Simulation summary

Compound, Space group, Functional, High-frequency dielectric constant (HSE06)
Be2PN3, Cmc21, "HSE06, on the structure from r2SCAN", 4.29